Simulation summary

According to mBEEF, Li2HgBr4 (Aem2) (remark: doubtful: it includes the strain energy of another functional's geometry) has an E_form of -1.28 eV per atom.